DFT results

[harmonic transition-state theory on RPBE//rev-vdW-DF2] reaction Ru(PhEt)(chd)* → Ru(cyclo[C(CH2CH2)CHCHCHCHCH])(chd)* + H* on Ru(10-15) precovered with 5.9 CO per nm², 1.69 nm² cell, PhEt: ethylbenzene, chd: 1,3-cyclohexadiene (remark: may be too fast, as any rise to the separated fragments isn't counted): common logarithm of the reaction probability per surface collision from the gas phase at 300 °C, layer blocking not included = -20.0
[harmonic transition-state theory on rev-vdW-DF2] the reaction HCOOH* → HCOO* + H* on Ir(111) precovered with 1.9 hfac per nm², 1.61 nm² cell, hfac: hexafluoroacetylacetonate (remark: this method missed its lab check on clean surfaces' barriers; any barrier to entering the layer is left out): common logarithm of the reaction probability per surface collision from the gas phase at 300 °C, layer blocking not included = -0.8
[harmonic transition-state theory on rev-vdW-DF2] reaction RhCp(CO)2* → RhCp(CO)* + CO* on Rh(211) precovered with 7.9 O per nm², 1.78 nm² cell (remark: this method missed its lab check on clean surfaces' barriers; the barrier may be too high, as the path starts above the reactants' lowest state; the layer rearranges into a higher form than its reference, and a lower one may exist; may be too fast, as any rise to the separated fragments isn't counted): common logarithm of the reaction probability per surface collision from the gas phase at 300 °C, layer blocking not included = 0.0
[harmonic transition-state theory on optB88-vdW//rev-vdW-DF2] reaction Ni(CO)4* → Ni(CO)3* + CO* on Ni-terminated δ-Ni2Si(100) (axes b < a < c) precovered with 13.4 Si per nm², 1.05 nm² cell (remark: the same calculation in rev-vdW-DF2 missed its lab check on clean surfaces' barriers; may be too fast, as any rise to the separated fragments isn't counted): log10 of the reaction probability per incident gas molecule at 300 °C = -0.1
[harmonic transition-state theory on RPBE//rev-vdW-DF2] the reaction SiH3CH3* → CH3* + SiH3* on Si-terminated tetragonal MoSi2(112) precovered with 16.9 F per nm², 1.24 nm² cell (remark: the layer has a lower arrangement that the search missed; the surface itself rearranges; the layer rearranges into a higher form than its reference, and a lower one may exist; may include a further rebuilding of the surface): common logarithm of the reaction probability per surface collision from the gas phase at 300 °C, layer blocking not included = -44.6
[harmonic transition-state theory on optB88-vdW//rev-vdW-DF2] reaction Ni(iPr-amd)2* → Ni(iPr-amd)* + iPr-amd* on Ni/Si-terminated NiSi(111) precovered with 1.3 N(CH3)2 per nm², 1.54 nm² cell, iPr-amd: N,N'-diisopropylacetamidinate (remark: the same calculation in rev-vdW-DF2 missed its lab check on clean surfaces' barriers; the surface itself rearranges; the layer rearranges into a higher form than its reference, and a lower one may exist; DFT didn't follow the whole path; may be too fast, as any rise to the separated fragments isn't counted): common logarithm of the reaction probability per surface collision from the gas phase at 300 °C, layer blocking not included = 0.0
[harmonic transition-state theory on RPBE//rev-vdW-DF2] Si₂H₆(a) → SiH₃SiH₂(a) + H(a) on Si-terminated t-WSi₂(112) predosed to a coverage of 6.4 Br atoms/nm², 1.24 nm² cell (remark: the layer has a lower arrangement that the search missed; the saddle has no imaginary mode on a rigid slab; the surface itself rearranges; the saddle is mainly another motion than the bond's breaking): common logarithm of the reaction probability per surface collision from the gas phase at 300 °C, layer blocking not included = -22.6
[harmonic transition-state theory on r²SCAN+rVV10//rev-vdW-DF2] the reaction SiH2I2* → SiH2I* + I* on Si-terminated CoSi2(111) precovered with 1.8 PF3 per nm², 1.12 nm² cell (remark: the same calculation in rev-vdW-DF2 missed its lab check on clean surfaces' barriers; any barrier to entering the layer is left out): common logarithm of the reaction probability per surface collision from the gas phase at 300 °C, layer blocking not included = -4.2
[harmonic transition-state theory on RPBE//rev-vdW-DF2] reaction AlH3(N(CH3)3)* → AlH3* + N(CH3)3* on Al-terminated γ-TiAl(110) precovered with 7.3 Br per nm², 1.37 nm² cell (remark: the layer has a lower arrangement that the search missed; the barrier may be too high, as the path starts above the reactants' lowest state; the saddle has no imaginary mode on a rigid slab; the surface itself rearranges; counts from the reactant's rearranged layer; the top may be too high, as its layer is in a higher form than the reactant's; may include a further rebuilding of the surface; any barrier to entering the layer is left out; may be too fast, as any rise to the separated fragments isn't counted): common logarithm of the reaction probability per surface collision from the gas phase at 300 °C, layer blocking not included = -7.9
[harmonic transition-state theory on RPBE//rev-vdW-DF2] reaction Co(Me-amd)2* → Co(Me-amd)* + Me-amd* on Co/Si-terminated CoSi(100) precovered with 14.1 Si per nm², 1.56 nm² cell, Me-amd: N,N'-dimethylacetamidinate (remark: the barrier may be far too high, as the path may not begin at the reactant's lowest pose; the surface itself rearranges; the saddle is mainly another motion than the bond's breaking; may be too fast, as any rise to the separated fragments isn't counted; DFT didn't follow the whole path): log10 of the reaction probability per incident gas molecule at 300 °C = -10.3
[harmonic transition-state theory on rev-vdW-DF2] dissociation of adsorbed SiH₂Cl₂ into adsorbed SiHCl₂ and H on the Cl-covered, Si-terminated NbSi₂(10-12) surface (9.1 Cl nm⁻²), 1.53 nm² cell (remark: this method missed its lab check on clean surfaces' barriers; the layer has a lower arrangement that the search missed; the surface itself rearranges; counts from the reactant's rearranged layer; the top may be too high, as its layer is in a higher form than the reactant's; the search may have missed a lower arrangement of the layer; may include a further rebuilding of the surface; the barrier may be far too high, as the top wasn't joined to the reactant; any barrier to entering the layer is left out; no saddle, as the path falls straight to the products): common logarithm of the reaction probability per surface collision from the gas phase at 300 °C, layer blocking not included = -13.8
[harmonic transition-state theory on RPBE//rev-vdW-DF2] the reaction Ni(acac)2* → Ni(acac)* + acac* on Al/Ni-terminated NiAl(110) precovered with 1.2 acac per nm², 1.64 nm² cell, acac: acetylacetonate (remark: the barrier may be far too high, as the path may not begin at the reactant's lowest pose; the path may rise further; only an estimate, as no saddle converged; may be too fast, as any rise to the separated fragments isn't counted): common logarithm of the reaction probability per surface collision from the gas phase at 300 °C, layer blocking not included = -17.9
[harmonic transition-state theory on r²SCAN+rVV10//rev-vdW-DF2] CO₂* → CO* + O* on Mo(321) at a CO precoverage of 9.0 nm⁻², 1.11 nm² cell (remark: the same calculation in rev-vdW-DF2 missed its lab check on clean surfaces' barriers; the layer has a lower arrangement that the search missed; the barrier may be far too high, as the path may not begin at the reactant's lowest pose; the layer rearranges into a higher form than its reference, and a lower one may exist; the search may have missed a lower arrangement of the layer; any barrier to entering the layer is left out): common logarithm of the reaction probability per surface collision from the gas phase at 300 °C, layer blocking not included = 0.0
[harmonic transition-state theory on RPBE//rev-vdW-DF2] Si₃H₈* → SiH₃SiHSiH₃* + H* on the Si-terminated Mo₃Si(110) surface with 3.0 CO/nm² preadsorbed, 1.35 nm² cell: common logarithm of the reaction probability per surface collision from the gas phase at 300 °C, layer blocking not included = -3.1
[harmonic transition-state theory on RPBE//rev-vdW-DF2] reaction CH4* → CH3* + H* on Ru/Si-terminated CsCl-type RuSi(110) precovered with 8.2 CH3 per nm², 0.97 nm² cell (remark: the barrier may be too high, as the path starts above the reactants' lowest state; the surface itself rearranges; the layer rearranges into a higher form than its reference, and a lower one may exist): common logarithm of the reaction probability per surface collision from the gas phase at 300 °C, layer blocking not included = -26.3
[harmonic transition-state theory on RPBE//rev-vdW-DF2] reaction Cu(hfac)(cod)* → Cu(CF3C(O)CC(CF3)O)(cod)* + H* on Al-terminated θ-CuAl2(001) precovered with 21.9 Cu per nm², 1.83 nm² cell, cod: 1,5-cyclooctadiene, hfac: hexafluoroacetylacetonate (remark: the barrier may be far too high, as the path may not begin at the reactant's lowest pose; counts from the reactant's rearranged layer; the top may be too high, as its layer is in a higher form than the reactant's; the layer is metastable; may be too fast, as any rise to the separated fragments isn't counted): log10 of the reaction probability per incident gas molecule at 300 °C = -17.6
[harmonic transition-state theory on RPBE//rev-vdW-DF2] reaction Al(C2H5)2(Cp)* → Al(C2H5)2* + (Cp)* on Al-terminated D023-ZrAl3(110) (remark: a reactant or product has no intact minimum): log10 of the reaction probability per incident gas molecule at 300 °C = -9.3
[harmonic transition-state theory on optB88-vdW//rev-vdW-DF2] the reaction SiI3N(CH3)2* → N(CH3)2* + SiI3* on Si-terminated HfSi(210) (axes b < c < a) (remark: the same calculation in rev-vdW-DF2 missed its lab check on barriers; it probably has a faster way to split; only an estimate, as no saddle converged): log10 of the reaction probability per incident gas molecule at 300 °C = 0.0
[harmonic transition-state theory on r²SCAN+rVV10//rev-vdW-DF2] the reaction Si2H6* → SiH3SiH2* + H* on Si-terminated NiSi2(111) precovered with 7.8 CO per nm², 1.15 nm² cell (remark: the same calculation in rev-vdW-DF2 missed its lab check on clean surfaces' barriers; the layer has a lower arrangement that the search missed; the surface itself rearranges; counts from the reactant's rearranged layer; the top may be too high, as its layer is in a higher form than the reactant's; the layer is metastable; any barrier to entering the layer is left out; only an estimate, as no saddle converged): common logarithm of the reaction probability per surface collision from the gas phase at 300 °C, layer blocking not included = -4.8
[harmonic transition-state theory on r²SCAN+rVV10//rev-vdW-DF2] reaction Pt(CH3)2(CO)2* → Pt(CH3)2(CO)* + CO* on Si-terminated PtSi(011) (axes b < a < c) precovered with 5.7 Cl per nm², 1.58 nm² cell (remark: the same calculation in rev-vdW-DF2 missed its lab check on clean surfaces' barriers; may be too fast, as any rise to the separated fragments isn't counted): common logarithm of the reaction probability per surface collision from the gas phase at 300 °C, layer blocking not included = -11.0
[harmonic transition-state theory on optB88-vdW//rev-vdW-DF2] the reaction Ti(CH3)2Cp2* → Ti(CH2)(CH3)Cp2* + H* on Si-terminated C54-TiSi2(111) precovered with 8.8 Si per nm², 1.82 nm² cell (remark: the same calculation in rev-vdW-DF2 missed its lab check on clean surfaces' barriers; the search may have missed a lower arrangement of the layer; only an estimate, as no saddle converged; may be too fast, as any rise to the separated fragments isn't counted): log10 of the reaction probability per incident gas molecule at 300 °C = -3.3
[harmonic transition-state theory on rev-vdW-DF2] the reaction AlH(CH3)2* → Al(CH3)2* + H* on Al/Rh-terminated RhAl(110) precovered with 7.9 CH3 per nm², 1.01 nm² cell (remark: this method missed its lab check on clean surfaces' barriers; the surface itself rearranges; the layer rearranges into a higher form than its reference, and a lower one may exist; any barrier to entering the layer is left out): common logarithm of the reaction probability per surface collision from the gas phase at 300 °C, layer blocking not included = -4.8
[harmonic transition-state theory on RPBE//rev-vdW-DF2] reaction Sc(Me-amd)3* → Sc(Me-amd)2* + Me-amd* on Al/Sc-terminated Al3Sc(111) precovered with 6.9 H per nm², 2.03 nm² cell, Me-amd: N,N'-dimethylacetamidinate (remark: the layer rearranges into a higher form than its reference, and a lower one may exist; the search may have missed a lower arrangement of the layer; may be too fast, as any rise to the separated fragments isn't counted): common logarithm of the reaction probability per surface collision from the gas phase at 300 °C, layer blocking not included = -20.7
[harmonic transition-state theory on optB88-vdW//rev-vdW-DF2] reaction Ru(chd)(CO)3* → Ru(cyclo[CH2CHCHCHCHCH])(CO)3* + H* on Al-terminated RuAl(100) precovered with 14.9 Al per nm², 1.61 nm² cell, chd: 1,3-cyclohexadiene (remark: the same calculation in rev-vdW-DF2 missed its lab check on clean surfaces' barriers; the layer is metastable; may be too fast, as any rise to the separated fragments isn't counted): log10 of the reaction probability per incident gas molecule at 300 °C = -7.9
[harmonic transition-state theory on optB88-vdW//rev-vdW-DF2] dissociation of adsorbed TaI₅ into adsorbed TaI₄ and I on the H-covered, Al-terminated Al₃Ta(110) surface (17.2 H nm⁻²), 1.4 nm² cell (remark: the same calculation in rev-vdW-DF2 missed its lab check on clean surfaces' barriers; the surface itself rearranges; the search may have missed a lower arrangement of the layer; may include a further rebuilding of the surface; any barrier to entering the layer is left out; may be too fast, as any rise to the separated fragments isn't counted): common logarithm of the reaction probability per surface collision from the gas phase at 300 °C, layer blocking not included = 0.0